GaPd2Mg in Cmcm, no. 63 / r2SCAN / abs. cross section per particle volume (small sphere in water, 400–700 nm) 36 μm²/μm³ / abs. cross section per particle volume (small sphere in water, 700–1350 nm) 2.1 μm²/μm³
Ru3NbZr2 in Cmmm, no. 65 / r2SCAN / abs. cross section per particle volume (small sphere in water, 400–700 nm) 8.9 μm²/μm³ / abs. cross section per particle volume (small sphere in water, 700–1350 nm) 4.8 μm²/μm³
PdSb4 in P2_1/c, no. 14 / r2SCAN+rVV10 / abs. cross section per particle volume (small sphere in water, 400–700 nm) 12 μm²/μm³ / abs. cross section per particle volume (small sphere in water, 700–1350 nm) 4.6 μm²/μm³
ZrTiMnIr in F-43m / r2SCAN / abs. cross section per particle volume (small sphere in water, 400–700 nm) 7.7 μm²/μm³ / abs. cross section per particle volume (small sphere in water, 700–1350 nm) 2.8 μm²/μm³
Al2AuFe in P4/mmm, no. 123 / r2SCAN / abs. cross section per particle volume (small sphere in water, 400–700 nm) 13 μm²/μm³ / abs. cross section per particle volume (small sphere in water, 700–1350 nm) 3.7 μm²/μm³
SrNi10P6 in Pnma / r2SCAN / abs. cross section per particle volume (small sphere in water, 400–700 nm) 20 μm²/μm³ / abs. cross section per particle volume (small sphere in water, 700–1350 nm) 4.8 μm²/μm³
PtCo in P4/nmm, no. 129 / r2SCAN / abs. cross section per particle volume (small sphere in water, 400–700 nm) 13 μm²/μm³ / abs. cross section per particle volume (small sphere in water, 700–1350 nm) 2.9 μm²/μm³
Sn4Ga3CuSr2 in P-4m2, no. 115 / r2SCAN / abs. cross section per particle volume (small sphere in water, 400–700 nm) 12 μm²/μm³ / abs. cross section per particle volume (small sphere in water, 700–1350 nm) 4.4 μm²/μm³